First-principles data

We ran HSE06 on FeZnLiNa3O6 in C2 and found that its calculated smallest direct gap is 1.24 eV. When Ti2CrLi2S6 in C2/m is calculated with HSE06, the calculated smallest direct gap is 1.11 eV. When Cs2CaSnBr6 in Fm-3m is calculated with HSE06, the calculated smallest direct gap is 3.87 eV, the calculated energy gap including spin-orbit interaction is 3.78 eV and the calculated smallest same-k valence-to-conduction gap with SOC is 3.78 eV. When NpZn2RbBr8 in R-3 is calculated with HSE06, the calculated smallest direct gap is 3.82 eV. We ran HSE06 on FeO3 in C2/m and found that its calculated smallest direct gap is 2.83 eV. We ran HSE06 on GaKAsH in P3m1 and found that its calculated smallest direct gap is 1.89 eV and its calculated energy gap including spin-orbit interaction is 1.79 eV. We ran HSE06 on C15H9ClN4O in P-1 and found that its calculated smallest direct gap is 2.71 eV and its calculated energy gap including spin-orbit interaction is 2.67 eV. We ran HSE06 on CoFeAlSe4 in P4122 and found that its calculated smallest direct gap is 1.83 eV. Experiment gives NbTiBi3O9 (Cmc21) a band gap of 3.1 eV and a band gap of 3.1 eV (undoped). We ran HSE06 on NbTiBi3O9 in I4mm and found that its calculated smallest direct gap is 3.72 eV, its calculated energy gap including spin-orbit interaction is 2.71 eV and its calculated smallest same-k valence-to-conduction gap with SOC is 3.39 eV. We ran HSE06 on MoCrTlF6 in C2/c and found that its calculated smallest direct gap is 3.81 eV. When Cd2LuSbO6 in R3 is calculated with HSE06, the calculated smallest direct gap is 3.42 eV, the calculated energy gap including spin-orbit interaction is 3.41 eV and the calculated smallest same-k valence-to-conduction gap with SOC is 3.41 eV. We ran HSE06 on OsI2F2 in Cmmm and found that its calculated smallest direct gap is 1.66 eV.